Calculated properties

## polar o-Hf0.75Zr0.25O2 with 6.25% of the cations replaced by Mg and 3.12% of the O sites left vacant as compensation, cell relaxed to zero stress, single Hf23Zr7Mg2O62 SQS, all units switched together through Pbcm, oxygen penetrating the cation planes
PBEsol results
remark: the same calculation in r2SCAN+rVV10 missed its lab check; real films switch at far lower fields
intrinsic coercive field for forward switching, from the steepest slope of the energy path: 21.4 MV/cm
intrinsic coercive field for backward switching, from the steepest slope of the energy path: 16.4 MV/cm

## the reaction MoO2Br2* → MoOBr2* + O* on Si-terminated Mo3Si(110) precovered with 8.9 Si per nm², 1.35 nm² cell
rev-vdW-DF2 results
remark: this method missed its lab check on clean surfaces' barriers
Ea from the adsorbed reactant: 0.35 eV
saddle-point energy with respect to the gaseous reactant: -2.33 eV
ΔEa,app (covered − clean), with gas-phase reference states: 0.28 eV